Calculated properties

compound  symmetry  case  method  remark  result
gaseous TeH(iPr)  -  name: hydrido(isopropyl)tellurium  binary-encounter-Bethe (BEB) theory on G0W0 levels//ωB97X-D3(BJ)  not checked against measurements  total electron-impact ionization cross section at 10 eV 0.734 Å²; total electron-impact ionization cross section at 12 eV 1.69 Å²; total electron-impact ionization cross section at 15 eV 3.64 Å²; total electron-impact ionization cross section at 20 eV 7.12 Å²; total electron-impact ionization cross section at 30 eV 11.7 Å²; total electron-impact ionization cross section at 50 eV 14.8 Å²
a single Fe adatom on Mg(0001)  -  -  RPBE  the same calculation in r2SCAN+rVV10 missed its lab check on metal adatoms  adsorption energy from the free atom (negative if bound) -1.872 eV
InGaZnO4  P2/m  Li–Zn defect pair (LiZn–ZnGa), Ga and Zn ordered in rows, charge -1, spin 1/2, about C1 symmetry, nucleus: In with 6 O at 2.14 to 2.25 Å, 3.11 Å from the atom with the most spin  PBEsol on HSE06 geometries  -  quadrupole coupling eQVzz/h of ¹¹⁵In 190 MHz; net spin on the atom (in its Voronoi cell) -0.002 electrons
wurtzite AlN  P63mc  Hf on Al's site next to Zr on Al's site, charge -1, spin 1/2, about Cs symmetry, nucleus: Al with 4 N at 1.83 to 1.90 Å, 3.22 Å from the atom with the most spin, mean of 2 alike  DD-PBE0 on HSE06 geometries  -  quadrupole coupling eQVzz/h of ²⁷Al -3.51 MHz; net spin on the atom (in its Voronoi cell) 0.005 electrons
h-BN  P63/mmc  C on B's site next to a vacancy of B, at the measured lattice, charge 0, spin 1, about Cs symmetry, nucleus: C with 3 N at 1.30 to 1.40 Å, part of the defect, 3.97 Å from the atom with the most spin  r2SCAN on HSE06 geometries  not fully relaxed  net spin on the atom (in its Voronoi cell) -0.007 electrons
amorphous GaZnO_x (Ga/Zn = 1/2)  -  Zn atom (bonded to 4 O; 3.62 Å from the defect) at interstitial H (charge -1; as H on metal; nearest metals Zn at 1.6 Å, Ga at 2.9 Å, Zn at 3.0 Å, Zn at 3.2 Å and Ga at 3.4 Å)  DFT-r2SCAN  such values missed their lab check; a learned potential made the glass; usually not the lowest form at this charge  quadrupole coupling C_Q of ⁶⁷Zn 48.8 MHz; field-gradient asymmetry η 0.24
amorphous InZnO_x (In/Zn = 5/1)  -  In atom (bonded to 6 O; 2.34 Å from the defect) at an O vacancy (charge +2; the missing O was bonded to 4 In; nearest metals In at 2.3 Å, In at 2.7 Å, In at 2.7 Å, In at 2.8 Å and In at 3.4 Å)  HSE06 on r2SCAN geometries  such values missed their lab check, which had only other elements; a learned potential made the glass  quadrupole coupling C_Q of ¹¹⁵In 174 MHz
saddle point for acidic hydrolysis of the W-O bond in WO2(OH)-OWO2OH, a cluster model of WO3, by H3O⁺ in water  -  3 further explicit waters, etchant at 1 mol/L, hydrolysis; at this point: W-O breaks  B3LYP-D4/C-PCM  -  magnitude of the imaginary frequency 62 cm-1